DFT results

HfO2 (Pca21), La on Hf's site next to Ta on Hf's site, charge -3, spin 1/2, about C1 symmetry, nucleus: O with 1 Ta at 2.05 Å, 2 Hf at 2.07 Å and 1 La at 2.57 Å, 2.05 Å from the atom with the most spin / r2SCAN on HSE06 geometries (remark: the electron may be partly the host's own; the sign means little, as η is near 1) / eQV_zz/h at the ¹⁷O nucleus -1.29 MHz